Simulation summary

According to DFT (PBEsol), BaCdAu2Zn (space group F222) (remark: doubtful: it relaxed to a cell whose proportions differ from the given one's by over 8%) has a density of states N(E) averaged over approximately EF ± 0.2 eV of 0.426 states/eV per atom.
According to DFT (LDA), LiMn3S4F2 (space group P-3m1) has a density of states N(E) averaged over approximately EF ± 0.2 eV of 0.397 states/eV per atom, a near-EF spin polarization of 65.00 % and a maximum spin magnetic moment on a single atom of 4.205 Bohr magnetons.
At the DFT (LDA) level, Cd3Zn3S2Se4 (space group P3m1) shows an electron band mass of 0.08 mₑ.
According to DFT (PBEsol), HfTiSi (space group P4/nmm) has an atomic volume of 16.7 Å3/atom.
According to DFT (PBEsol), Zr2CuSn (space group P4/mmm) (constrained to the Ti2CuSn lattice) (remark: doubtful) has an average band velocity magnitude at EF of 3.428 10⁵ m/s.
At the DFT (PBEsol) level, La2CdCu (space group Amm2) shows a lowest ω_opt(Γ) (< 0 if imaginary) of 63.06 cm⁻¹.
According to hybrid DFT (HSE06), SrMgCu2Ag2 (space group P-3m1) (on the lattice of SrMgCu2Zn2) has a lowest ω_opt(Γ) (< 0 if imaginary) of 51.43 cm⁻¹.
According to hybrid DFT (HSE06), RuAuZn2 (space group Fm-3m) has an E_f of -0.13 eV per atom.
According to AM05, Rb2BeO2 (space group Ibam) has a directionally averaged hole effective mass (harmonic mean) of 2.734 mₑ.
According to vdW-DF-cx, HfPtSe2Te2 (space group Cm) has a density of states N(E) averaged over approximately EF ± 0.4 eV of 0.227 states/eV per atom.
At the PBE0 level, Ga5PAsSb3 (space group Imm2) shows a theoretical minimum direct energy gap of 1.482 eV.
According to hybrid DFT (HSE06), ZnScSe2 (space group R-3m) has a density of states N(E) averaged over approximately EF ± 0.2 eV of 0.392 states/eV per atom and an average band velocity magnitude at EF of 4.297 10⁵ m/s.
According to hybrid DFT (HSE06), Ta2Nb2Fe (space group I4/mmm) has a density of states N(E) averaged over approximately EF ± 0.4 eV of 0.759 states/eV per atom, a near-EF spin polarization of -4.90 % and a maximum spin magnetic moment on a single atom of 2.509 Bohr magnetons.
According to DFT (PBEsol), LaMgNi2Ga2 (space group P-3m1) (at a pressure of 6 GPa) (remark: without LO-TO splitting) has an ω_max(Γ) of 328 cm⁻¹.
At the DFT (r2SCAN) level, Nb9FeRu2 (space group C2/m) shows a polycrystalline longitudinal sound velocity of 5.864 km s⁻¹, a transverse elastic wave velocity in the polycrystal of 2.959 km s⁻¹ and an elastic Debye temperature θD of 388.2 K.
According to DFT (r2SCAN), Na2MoO2Se2 (space group C2/c) (remark: doubtful) has an electron band mass of 1.50 mₑ.